Simulation summary

Within r²SCAN, Na₂Pd₃Sn₅ (space group No. 62) is found to have a formation energy from the elements of -0.40 eV per atom.
Within r²SCAN, Mg₂Sn₂As₃P (space group No. 5) is found to have a maximum directional lattice thermal conductivity at 300 K from the Boltzmann transport equation with r2SCAN of 14.16 W m-1 K-1.
InGeTe3 (space group P-31m) was studied in ensemble Monte Carlo (on r²SCAN's valleys corrected by HSE06), where its electron v_d (100 kV/cm) equals 0.37 10⁷ cm/s.
Within r²SCAN, AgIn₂AsS₂ (space group No. 9) is found to have a formation energy from the elements of -0.49 eV per atom.